{"formula": "hexagonal ZrP", "sg": "P6₃/mmc, no. 194", "xc": "TM", "density of states within about 0.4 eV of the Fermi energy [states/eV per atom]": 0.307}
{"formula": "scandium titanium tin oxide Sc₂Ti₂Sn₂O", "sg": "I4/mmm, no. 139", "case": "F dopant on an O site, 1 in 5", "xc": "r2SCAN+rVV10+SOC", "density of states within about 0.4 eV of the Fermi energy [states/eV per atom]": 0.843}
{"formula": "intermetallic Ti₂NbAl₅", "sg": "I4/mmm, no. 139", "case": "Ga dopant on an Al site (next to 8 Al and 4 Nb), 1 in 25", "xc": "HSE06", "density of states within about 0.4 eV of the Fermi energy [states/eV per atom]": 0.416}
{"formula": "NbRh5Si", "sg": "P4/mmm", "case": "neutral Si vacancy, 28-atom cell", "xc": "r2SCAN", "density of states within about 0.4 eV of the Fermi energy [states/eV per atom]": 0.824}
{"formula": "intermetallic CaY₂Pd", "sg": "P4/mmm, no. 123", "case": "Sc dopant on an Y site, 1 in 16", "xc": "HISS", "density of states within about 0.4 eV of the Fermi energy [states/eV per atom]": 0.709}
{"formula": "intermetallic MgAuIn", "sg": "F4̄3m, no. 216", "xc": "r2SCAN+D3(BJ)", "remark": "doubtful", "density of states within about 0.4 eV of the Fermi energy [states/eV per atom]": 0.414}
{"formula": "intermetallic Ti₁₁NbNi₁₂Ag₆", "sg": "Amm2, no. 38", "xc": "LDA", "density of states within about 0.4 eV of the Fermi energy [states/eV per atom]": 0.886}
{"formula": "hafnium zirconium titanium nitride HfZrTi₃N₅", "sg": "I4mm, no. 107", "case": "C dopant on a N site (next to 1 Hf, 4 Ti and 1 Zr), 4% C", "xc": "HSE06", "remark": "doubtful: the cells may differ in a second way, such as a distortion that only some of them made, so their differences needn't come from the stated change", "density of states within about 0.4 eV of the Fermi energy [states/eV per atom]": 0.257}
{"formula": "iridium indium oxide IrInO₄", "sg": "P2₁/c, no. 14", "xc": "LDA", "density of states within about 0.4 eV of the Fermi energy [states/eV per atom]": 0.529}
{"formula": "MgLaRu", "sg": "P31m", "case": "Ni substituting for Ru (next to 3 La and 6 Mg), 1 in 9", "xc": "r2SCAN+rVV10", "density of states within about 0.4 eV of the Fermi energy [states/eV per atom]": 0.524}
{"formula": "intermetallic RuCo₂Cu", "sg": "P4/mmm, no. 123", "case": "neutral Ru vacancy, 32-atom cell", "xc": "PBEsol", "density of states within about 0.4 eV of the Fermi energy [states/eV per atom]": 1.241, "spin polarization ratio near the Fermi energy [%]": -29.86, "net μ_spin per cell [Bohr magnetons]": 34.85, "largest single-site spin moment (m_max) [Bohr magnetons]": 1.706}
{"formula": "intermetallic Y₂TiPd₉", "sg": "P4/mmm, no. 123", "case": "neutral Pd vacancy (site 2 of 4), 24-atom cell", "xc": "r2SCAN", "density of states within about 0.4 eV of the Fermi energy [states/eV per atom]": 0.379}
{"formula": "magnesium titanium hydride Mg₇TiH₁₆", "sg": "Fm3̄m, no. 225", "xc": "r2SCAN+SOC", "density of states within about 0.4 eV of the Fermi energy [states/eV per atom]": 0.054, "largest single-site spin moment (m_max) [Bohr magnetons]": 1.175, "maximum absolute site-resolved orbital moment m_orb [Bohr magnetons]": 0.010}
{"formula": "SrCrNiP2", "sg": "I-4m2", "case": "neutral Sr vacancy, 25-atom cell", "xc": "r2SCAN", "density of states within about 0.4 eV of the Fermi energy [states/eV per atom]": 0.306, "spin polarization ratio near the Fermi energy [%]": 54.46, "net μ_spin per cell [Bohr magnetons]": 7.996, "largest single-site spin moment (m_max) [Bohr magnetons]": 2.212}
{"formula": "intermetallic MgAg₅Zn", "sg": "P4/mmm, no. 123", "case": "neutral Ag vacancy (12-fold site), 28-atom cell", "xc": "PBEsol", "density of states within about 0.4 eV of the Fermi energy [states/eV per atom]": 0.319}
{"formula": "Zr4InN3", "sg": "P63/mmc", "case": "O substituting for N (site 2 of 2), 1 in 18", "xc": "PBEsol", "density of states within about 0.4 eV of the Fermi energy [states/eV per atom]": 0.313}
{"formula": "calcium palladium nickel arsenide Ca₂Pd₃NiAs₄", "sg": "P4̄m2, no. 115", "case": "neutral Ni-on-As antisite defect (site 2 of 3), 30-atom cell", "xc": "optB86b-vdW", "density of states within about 0.4 eV of the Fermi energy [states/eV per atom]": 0.557}
{"formula": "titanium aluminum nitride Ti₂AlN", "sg": "R3m, no. 160", "case": "neutral native Al interstitial, 28-atom cell", "xc": "r2SCAN", "remark": "doubtful: the cell, or its vacuum, may be too small for this result", "density of states within about 0.4 eV of the Fermi energy [states/eV per atom]": 0.367}
{"formula": "tungsten titanium vanadium carbide WTi₂VC₄", "sg": "R3̄m, no. 166", "case": "neutral vanadium-on-W antisite defect, 32-atom cell", "xc": "LDA", "density of states within about 0.4 eV of the Fermi energy [states/eV per atom]": 0.397}
{"formula": "chromium boride Cr₂B", "sg": "I4/mcm, no. 140", "case": "Br dopant on a B site, 1 in 8", "xc": "r2SCAN+SOC", "density of states within about 0.4 eV of the Fermi energy [states/eV per atom]": 0.805}
{"formula": "ZrCuGeAs", "sg": "P4/nmm, no. 129", "case": "Ag dopant on a Cu site, 1 in 8", "xc": "PBEsol", "density of states within about 0.4 eV of the Fermi energy [states/eV per atom]": 0.188}
{"formula": "calcium magnesium niobium oxide Ca₃Mg₂NbO₆", "sg": "C2, no. 5", "xc": "PBEsol", "density of states within about 0.4 eV of the Fermi energy [states/eV per atom]": 0.467, "formation energy referenced to the C2/m phases of Mg₅NbO₆ and Ca₅NbO₆ [meV per atom]": 29.98}
{"formula": "intermetallic NbPd₆Sn", "sg": "P4/mmm, no. 123", "case": "neutral Nb vacancy, 32-atom cell", "xc": "MS1", "density of states within about 0.4 eV of the Fermi energy [states/eV per atom]": 0.409}
{"formula": "VNi2Ga", "sg": "P63/mmc", "case": "neutral N interstitial, 32-atom cell", "xc": "r2SCAN+rVV10", "density of states within about 0.4 eV of the Fermi energy [states/eV per atom]": 0.671}
{"formula": "Hf3TaSe8", "sg": "P-3m1", "case": "neutral Ta interstitial, 36-atom cell", "xc": "r2SCAN+D3(BJ)", "density of states within about 0.4 eV of the Fermi energy [states/eV per atom]": 0.370}
{"formula": "Mg3RuRh2Sn3", "sg": "P-62m", "xc": "r2SCAN+SOC", "density of states within about 0.4 eV of the Fermi energy [states/eV per atom]": 0.450}
{"formula": "LaRuNiGa2", "sg": "P4/nmm", "case": "neutral Ga vacancy (4-fold site), 30-atom cell", "xc": "r2SCAN", "density of states within about 0.4 eV of the Fermi energy [states/eV per atom]": 0.630}
{"formula": "ytterbium cadmium sulfide Yb₂CdS₄", "sg": "I4₁/amd, no. 141", "case": "Ag dopant on a Cd site, 1 in 4", "xc": "PBEsol", "density of states within about 0.4 eV of the Fermi energy [states/eV per atom]": 3.244}
{"formula": "MgAg5Zn2", "sg": "I4/mcm", "case": "neutral Ag-on-Mg antisite, 32-atom cell", "xc": "r2SCAN-L", "density of states within about 0.4 eV of the Fermi energy [states/eV per atom]": 0.272}
{"formula": "intermetallic TaRh₅Ga₄", "sg": "P4/mmm, no. 123", "xc": "PBEsol", "density of states within about 0.4 eV of the Fermi energy [states/eV per atom]": 0.378}
{"formula": "211 MAX phase V₂AlC", "case": "Zr dopant on a vanadium site, 1 in 16", "xc": "PBEsol", "density of states within about 0.4 eV of the Fermi energy [states/eV per atom]": 0.538}
{"formula": "Ta2WSe4Te2", "sg": "P3m1", "xc": "HSE12", "remark": "doubtful: the cell's symmetry or starting geometry may have kept it from a lower structure", "density of states within about 0.4 eV of the Fermi energy [states/eV per atom]": 0.421}